Simulation summary

DFT (PBE) run on V3WSi8 (space group Immm) finished: electronic DOS in a window of about ±0.4 eV centered on the Fermi energy = 0.377 states/eV per atom
DFT (PBE) run on W2SeTe3, 2D form, +0.75% uniaxial strain in its plane, at right angles to a shortest lattice vector finished: E_strain = 0.492 meV/atom, 2D uniaxial stress σ (positive in tension) = 0.680 N/m
DFT (PBEsol) run on B2PN, 2D form, -1.5% biaxial strain in its plane finished: electron affinity = 3.16 eV
MACE-MPA-0+D3(BJ) (machine-learned potential) run on Hf3Zr2S3Se7 (space group P3m1) (remark: without LO-TO splitting) finished: highest phonon wavenumber at q = 0 (without LO–TO splitting) = 314 1/cm
SevenNet-0 (machine-learned potential) run on AgCu5Sn2 (space group Pm), +2.4% uniaxial strain along [001] finished: E_strain = 1.298 meV/atom, uniaxial tensile stress (negative in compression) = 1.101 GPa
DFT (PBE) run on Mo6MnSe8 (space group #148) finished: magnetic moment = 0.30 μB/atom
DFT (PBEsol) run on PbZrO3 (lead(II) zirconate) (space group #38), +1.5% uniaxial strain along [010], other dimensions held finished: lowest zone-center optical phonon frequency (negative if imaginary) = -71.14 1/cm
HSE06@PBE run on Ge3Si3N8 (space group R3), -2.4% biaxial strain in the (0001) plane finished: computed minimum direct band gap = 4.810 eV